Computed values

Task: estimate the HSE06 hybrid DFT result for the zinc tin oxide ZnSn₂O₅ (Cmcm, orthorhombic).
Answer: computed band gap 2.8 eV